Crystal & Case & Theory & Remark & Result \\
\hline
Ru (0001), bare & reaction [C2H5S]* + Ru(tmm)(CO)3 → [C2H5S]Ru(tmm)(CO)2* + CO (Ru(tmm)(CO)3 = tricarbonyl(trimethylenemethane)ruthenium) at a full inhibitor layer of diethyl disulfide (bound by Et2S2 → 2 C2H5S*; 2.5 per nm²), 1.57 nm² cell, gas at 10 Pa & transition-state theory on rev-vdW-DF2//r2SCAN+rVV10 & not checked against measurements; from a constrained structure, not a true saddle; with estimated vibrations & log10 of the rate constant of the reaction from the adsorbed state in s⁻¹ (250 °C) -19.2 \\
amorphous HfO$_{2}$ surface with an OH density of 6.7 nm⁻² & reaction [C6H4FN]H* + Hf(NMe2)4 → [C6H4FN]Hf(NMe2)3* + HNMe2 (Hf(NMe2)4 = tetrakis(dimethylamido)hafnium) at a full inhibitor layer of FC6H4NH2 (bound by FC6H4NH2 + OH* → C6H5NF* + H2O; 3.3 per nm²), less one molecule per cell,, 1.19 nm² cell, gas at 10 Pa & transition-state theory on optB88-vdW//r2SCAN+rVV10 & not checked against measurements; one patch of a glass that a learned potential made; other bonds change too; with estimated vibrations & log10 of the net rate per site in s⁻¹, ignoring competing reactions (150 °C) -1.6; log10 of the net rate per site in s⁻¹, ignoring competing reactions (250 °C) -1.9; log10 of the net rate per site in s⁻¹, ignoring competing reactions (350 °C) -2.5 \\
amorphous SiO$_{2}$ surface with an OH density of 4.1 nm⁻² & reaction O-[C3H9Si]* + AlH3(NMe3) → O-AlH2(NMe3)* + [C3H9Si]H (AlH3(NMe3) = trihydrido(trimethylamine)aluminium) at a full inhibitor layer of (dimethylamino)trimethylsilane (bound by SiMe3(NMe2) + H* → SiC3H9* + C2H7N; 2.8 per nm²), less one molecule per cell,, 1.45 nm² cell & HSE06-D3(BJ)//r2SCAN+rVV10 & not checked against measurements; one patch of a glass that a learned potential made; the slab has a lower form & reaction energy (from the separated reactants to the adsorbed products) -0.96 eV; reaction energy (from the separated reactants to the separated products) -0.36 eV \\
W (110), bare & reaction C11H26NSi* + H2O → C11H27NSi + OH* at a full inhibitor layer of (dimethylamino)dimethyl(octyl)silane (bound by SiMe2(nOct)(NMe2) → SiC11H26N* + CH3*; 1.3 per nm²), 1.48 nm² cell, gas at 10 Pa & transition-state theory on r2SCAN+rVV10 & this method missed its lab check on layers' densities and losses; crowded by its periodic images; the products lie above the transition state; with estimated vibrations & Arrhenius activation energy of the reaction from the adsorbed state (250 °C) 0.49 eV; log10 of the prefactor of the reaction from the adsorbed state in s⁻¹ (250 °C) 13.1; log10 of the rate constant of the reaction from the adsorbed state in s⁻¹ (250 °C) 8.4; log10 of the reaction probability per collision (250 °C) -13.0 \\